Calculated properties

| formula | space group | theory | cell volume per atom [Å3/atom] |
|---|---|---|---|
| Ho2YCo2Si3 | Cmcm | DFT (PBE) | 18 |